Computed values

Q: What does DFT-r2SCAN give for orthorhombic BaYCuS3 (Cmcm, No. 63)?
A: The V/N is 23.2 Å3/atom.